According to r2SCAN meta-GGA, Pd<sub>7</sub>LaP<sub>2</sub> (I4/mmm) has an average net Bader charge per La atom of 1.48 e, an average net Bader charge per Pd atom of -0.20 e and an average net Bader charge per P atom of -0.03 e.

According to r2SCAN meta-GGA, Au<sub>2</sub>Y<sub>3</sub>Si<sub>4</sub> (C2/m) has a volume-specific absorption cross-section σ<sub>abs</sub>/V of a small sphere in H₂O (400–700 nm) of 16 μm²/μm³ and a volume-specific absorption cross-section σ<sub>abs</sub>/V of a small sphere in H₂O (700–1350 nm) of 6.5 μm²/μm³.

According to r2SCAN meta-GGA, Os<sub>2</sub>PuSi<sub>2</sub> (I4/mmm) has a V/N of 17 Å³/atom.

According to r2SCAN meta-GGA, ZrPdAgZn (F-43m) has an electron occupation of the 4d subshell per zirconium atom of 3.2, a barycentre of the filled part of the Zr 4d band referenced to the Fermi energy of -2.36 eV, an electron occupation of the 4d subshell per palladium atom of 9.3, a barycentre of the filled part of the Pd 4d band referenced to the Fermi energy of -3.39 eV, an electron occupation of the 4d subshell per silver atom of 9.7 and a barycentre of the filled part of the Ag 4d band referenced to the Fermi energy of -5.56 eV.

At the HSE06 hybrid DFT level, MnFr<sub>2</sub>Cl<sub>4</sub> (I4/mmm) shows a maximum absolute site-projected moment within Mn spheres of 4.48 μB.

According to r2SCAN+U, Cr<sub>2</sub>FePbF<sub>8</sub> (P-1) has a Fe magnetic moment of -3.48 μB and a Cr magnetic moment of 3.05 μB.

At the r2SCAN meta-GGA level, CrTiSi (Pnma) shows a nearest-neighbour bond length d(Cr–Si) of 2.41 Å and a nearest-neighbour bond length d(Ti–Si) of 2.56 Å.

At the r2SCAN+rVV10 shifted to the HSE06 gap level, C<sub>30</sub>H<sub>24</sub>CoN<sub>4</sub>O<sub>14</sub> (P-1) shows a n(589 nm) at 25° from the a axis of 1.56, a refractive index n at 33° from [010] (λ = 589 nm) of 1.84 and an index of refraction at 589 nm for light polarized 41° from the c-axis of 2.35.

According to r2SCAN + SOC, C<sub>5</sub>H<sub>8</sub>N<sub>12</sub>O<sub>5</sub> (P-1) has a spin splitting of the valence band of 0.00 meV, an α (VB spin splitting) of 0.00 eV Å, a spin-orbit-induced spin splitting in the conduction band of 0.00 meV and a spin-splitting parameter α of the conduction band of 0.00 eV Å.

According to r2SCAN+rVV10 shifted to the HSE06 gap, BiRbCs<sub>2</sub> (P6<sub>3</sub>/mmc) has a long-wavelength index of refraction of 2.75, a high-frequency relative permittivity of 7.57, an index of refraction at 589 nm of 2.00, a Δn(λ → ∞) of 0.124, a birefringence value (Δn) at λ = 589 nm of 0.939 and a photon energy at which the direct absorption coefficient reaches 1 μm⁻¹ of 0.73 eV.

According to r2SCAN meta-GGA, Ti<sub>2</sub>Hf<sub>3</sub>Sb<sub>3</sub> (P6<sub>3</sub>/mcm) has a computed energy gap including spin-orbit interaction of 0.00 eV.

At the r2SCAN+rVV10 level, C24H19NO5S (P1) shows an electron m* (∥ a) of 1.8 m_0.